## rhombohedral ScLuB2O6 [R-3, No. 148], neutral point defect V_Lu, calculated in a cell of 40 atoms
r²SCAN0 results
theoretical largest eigenvalue gap in the neighborhood of the Fermi level: 5.343 eV
theoretical electronic gap between occupied and empty levels: 0.000 eV
cell spin magnetic moment: 3 Bohr magnetons
maximum site-projected spin moment: 0.375 Bohr magnetons

## rock-salt MgSe [Fm-3m]
evGW0@r²SCAN results
theoretical largest eigenvalue gap in the neighborhood of the Fermi level: 2.925 eV
theoretical electronic gap between occupied and empty levels: 2.925 eV
measured: MgSe (zinc blende, F-43m): band gap = 4.05 eV (300 K)